With HSE06 ΔSCF on r²SCAN+rVV10 geometries, we obtain for a surface O atom (bonded to 4 La; 1.0 Å below the adsorbate-free surface's top heavy atom) beside reacted SiH2Cl2 (split into ClH2Si (on La and O) and Cl (on La)) on pristine hexagonal La<sub>2</sub>O<sub>3</sub>(0001) (surface coverage 0.83 nm⁻²) (remark: its lab check passed, but had no case like this; the substrate's O line converged slowly; other products may be lower; a little less sure, as it converged slowly) an O 1s BE shift from the substrate signal of -0.16 eV.
With HSE06 ΔSCF on r²SCAN geometries, we obtain for the C-Ga pair (C<sub>O</sub>–Ga<sub>Zr</sub>) in monoclinic ZrO<sub>2</sub> (charge +3, on the O site with 3 Zr at 2.05 to 2.16 Å, atom: O with 1 C at 1.28 Å and 2 Zr at 2.17 to 2.43 Å, 1.3 Å from the defect) (remark: such values missed their lab check) an O 1s XPS chemical shift vs. the equivalent site in the defect-free crystal of 3.48 eV and a ΔE<sub>B</sub>(O 1s) relative to the perfect-crystal O site average of 3.23 eV.